{"compound": "TaNb3W2C3", "space_group": "P3m1, #156", "method": "r²SCAN", "unit cell dimension a [Å]": 3.103, "c lattice constant [Å]": 14.52}
{"compound": "Ta3Ag2", "space_group": "I4/mmm, #139", "method": "GGA-PBEsol", "single-crystal elastic constant C33 [GPa]": 249.3, "single-crystal elastic constant C44 [GPa]": 89.70, "Voigt-Reuss-Hill Poisson ratio ν_VRH": 0.321, "vL (polycrystal) [km s⁻¹]": 4.362, "vt (polycrystal) [km s⁻¹]": 2.242, "Debye temperature from elastic constants [K]": 289.7}